## TiWCu in P4/nmm
DFT-r2SCAN results
net magnetic moment: 0.00 μB per atom

## ZnC$_6$O$_8$N$_2$·2H$_2$O in C2/c, monoclinic
r²SCAN+rVV10 results
net magnetic moment: 0.00 μB per atom

## Ge$_3$MoTi$_4$ in P6$_3$22, hexagonal
DFT-r2SCAN results
net magnetic moment: 0.00 μB per atom

## wolframite-type FeVO4 in P2/c
DFT-HSE06 results
net magnetic moment: 0.00 μB per atom

## Ra2WO5 in P1
DFT-HSE06 results
net magnetic moment: 0.00 μB per atom

## Sr3SiO in Pnma
r²SCAN+rVV10 results
net magnetic moment: 0.00 μB per atom

## SrAu2In2 in P4/nmm
DFT-r2SCAN results
net magnetic moment: 0.00 μB per atom

## AsSe$_2$Th$_3$ in C2/c, monoclinic
r²SCAN+rVV10 results
net magnetic moment: 0.00 μB per atom

## Dy$_3$GaO$_6$ in Cmc2$_1$, orthorhombic
DFT-r2SCAN results
remark: 4f moments left out
net magnetic moment: 0.00 μB per atom

## SeY$_2$Zn in Cmcm, orthorhombic
DFT-r2SCAN results
net magnetic moment: 0.00 μB per atom

## Sc5Ge4 in Cmce
DFT-r2SCAN results
net magnetic moment: 0.00 μB per atom

## Y3Cu2Ga in Cmcm
DFT-r2SCAN results
net magnetic moment: 0.00 μB per atom

## TiHg in P4/mmm
revTPSS results
remark: the magnetic order is undecided
net magnetic moment: 0.00 μB per atom

## Ca3Mg7Pd4 in C2/m
r²SCAN+rVV10 results
net magnetic moment: 0.00 μB per atom

## AlO$_3$Sc in R$\bar{3}$, rhombohedral
DFT-r2SCAN results
net magnetic moment: 0.00 μB per atom

## CuInS$_4$Sn in I$\bar{4}$, tetragonal
r²SCAN+rVV10 results
net magnetic moment: 0.00 μB per atom